Computed values

We ran r2SCAN meta-GGA on the 121Sb Mössbauer spectrum of Ti4ZnSbN2 (P-6m2) and found that its Sb Mössbauer isomer shift with respect to InSb is 0.20 mm/s, its eQV_zz(Sb) is 9.35 mm/s, its EFG Vzz (Sb) is -21.3 ×10²¹ V/m² and its EFG asymmetry parameter η at the Sb site is 0.00.